formula, method, result
Fd-3m PrMg2(110) on I-42d CuAlTe2(110), r2SCAN+rVV10, smallest cross-interface atomic separation 2.55 Å; interface dipole potential step ΔV -1.00 eV
P6₃/mmc Ti₂InN(101̄0) on top of P4₂/mnm MgF₂(100), r2SCAN+rVV10, smallest cross-interface atomic separation 2.05 Å; interface dipole potential step ΔV -0.16 eV
Pnma TiSi(001) on top of Ia3̄ Mg₃P₂(110), r2SCAN+rVV10, smallest cross-interface atomic separation 2.27 Å; interface dipole potential step ΔV 0.38 eV
P6/mmm YGa₂(0001) on top of R3̄c AlF₃(011̄2), r2SCAN+rVV10, smallest cross-interface atomic separation 2.25 Å; interface dipole potential step ΔV -2.13 eV
P63/mmc La(0001) on R-3m RbTbSe2(0001), r2SCAN+rVV10, smallest cross-interface atomic separation 4.15 Å; interface dipole potential step ΔV 1.57 eV
Imm2 Cu₂SnTe₃(121) on top of P6₃/mmc BaNiO₃(101̄0), r2SCAN+rVV10, smallest cross-interface atomic separation 2.18 Å; interface dipole potential step ΔV 2.24 eV
Fd3̄m C(111) on top of Pn3̄m SiC₂N₄(111), r2SCAN+rVV10, smallest cross-interface atomic separation 1.43 Å
P6/mmm TaB₂(101̄2) on top of Ima2 Ba₂In₂O₅(100), r2SCAN+rVV10, smallest cross-interface atomic separation 1.87 Å; interface dipole potential step ΔV 0.75 eV